{"compound": "LiHg2TlSe2S2", "space_group": "C2", "method": "optB88-vdW", "G_H [GPa]": 11.48, "VRH-averaged elastic modulus E [GPa]": 31.24, "Γ-point frequency of the computational cell's topmost phonon branch [1/cm]": 390.9, "mixing enthalpy with respect to I-42m LiHg2TlS4 and I-42m LiHg2TlSe4 [meV per atom]": 1.144, "Poisson's ratio ν_H in the Hill approximation": 0.360, "v_L (polycrystal) [km s⁻¹]": 2.892}
{"compound": "SnGe4Si", "space_group": "Imm2", "method": "PBEsol", "G_H [GPa]": 40.28, "VRH-averaged elastic modulus E [GPa]": 99.80, "Poisson's ratio ν_H in the Hill approximation": 0.239, "empirically estimated Vickers hardness [GPa]": 6.083, "v_L (polycrystal) [km s⁻¹]": 4.841, "transverse sound velocity v_t of the polycrystalline aggregate [km s⁻¹]": 2.836}
{"compound": "SrAgPdSi2", "space_group": "I-4m2", "method": "SevenNet-l3i5 (machine-learned potential)", "G_H [GPa]": 31.68, "VRH-averaged elastic modulus E [GPa]": 84.28, "elastic tensor component C11 [GPa]": 120.5, "elastic tensor component C12 [GPa]": 47.25, "elastic tensor component C13 [GPa]": 71.71, "elastic tensor component C33 [GPa]": 129.4}
{"compound": "AgTaW2Mo4", "space_group": "P4/mmm", "method": "PET-MAD-S 1.6 (machine-learned potential)", "G_H [GPa]": 90.70, "VRH-averaged elastic modulus E [GPa]": 237.5, "elastic tensor component C11 [GPa]": 333.7, "elastic tensor component C12 [GPa]": 133.3, "elastic tensor component C13 [GPa]": 154.3, "elastic tensor component C33 [GPa]": 316.3}
{"compound": "Ti4N", "space_group": "Pm-3m", "method": "PET-OMAD-S (machine-learned potential)", "G_H [GPa]": 63.81, "VRH-averaged elastic modulus E [GPa]": 167.9, "elastic tensor component C11 [GPa]": 215.7, "elastic tensor component C12 [GPa]": 120.0, "elastic tensor component C44 [GPa]": 77.39, "Poisson's ratio ν_H in the Hill approximation": 0.316}
{"compound": "Sr2MgBi2", "space_group": "Cmc21", "method": "PBEsol", "G_H [GPa]": 17.02, "VRH-averaged elastic modulus E [GPa]": 42.67, "Poisson's ratio ν_H in the Hill approximation": 0.253, "v_L (polycrystal) [km s⁻¹]": 2.949, "transverse sound velocity v_t of the polycrystalline aggregate [km s⁻¹]": 1.695}
{"compound": "AlInWO6", "space_group": "P312", "method": "SevenNet-0+D3(BJ) (machine-learned potential)", "G_H [GPa]": 97.15, "VRH-averaged elastic modulus E [GPa]": 252.7, "Γ-point frequency of the computational cell's topmost phonon branch [1/cm]": 814.9, "mixing enthalpy with respect to P-31m Al2WO6 and P-31m In2WO6 [meV per atom]": 43.32, "Poisson's ratio ν_H in the Hill approximation": 0.300, "v_L (polycrystal) [km s⁻¹]": 6.873}
{"compound": "HfLu2Au", "space_group": "P4/mmm", "method": "PET-OMat-S (machine-learned potential)", "G_H [GPa]": 37.10, "VRH-averaged elastic modulus E [GPa]": 96.04, "elastic tensor component C11 [GPa]": 123.8, "elastic tensor component C12 [GPa]": 49.35, "elastic tensor component C13 [GPa]": 61.00, "elastic tensor component C33 [GPa]": 109.8}